According to RPBE, the NiAl(110)-supported Pd_2 cluster (bare support) (most stable configuration found, no reaction with the surface) (remark: the same calculation in r2SCAN+rVV10 missed its lab check; this method wrongly makes the bulk metal magnetic) has an energy per atom relative to the bulk metal of -0.14 eV.

At the rev-vdW-DF2 level, Ta_3 on clean rutile TiO2(110) (most stable configuration found, no reaction with the surface) (remark: the same calculation in r2SCAN+rVV10 missed its lab check; rests on an intact structure that is metastable against reacting with the surface; a cluster changed between flat and heaped in this method; depends on the slab's thickness) shows an energy per atom relative to the bulk metal of 1.94 eV and a binding energy per atom against free atoms (positive if bound) of 6.32 eV.

At the RPBE level, a 3-atom Co cluster on TiN(111) terminated by a complete NH layer at the positions of the next N layer (most stable configuration found, no reaction with the surface) (remark: the same calculation in r2SCAN+rVV10 missed its lab check; rests on an intact structure that is metastable against reacting with the surface; an idealized termination) shows an energy per atom relative to the bulk metal of 1.29 eV and a binding energy per atom against free atoms (positive if bound) of 3.07 eV.

At the r²SCAN+rVV10 level, a cluster of 4 Nb atoms on the bare monoclinic HfO2(-111) surface (most stable configuration found, no reaction with the surface) (remark: this method missed its lab check) shows an energy per atom relative to the bulk metal of 2.04 eV, a binding energy per atom against free atoms (positive if bound) of 4.72 eV and an energy to split into adsorbed clusters of 2 and 2 atoms of 2.86 eV.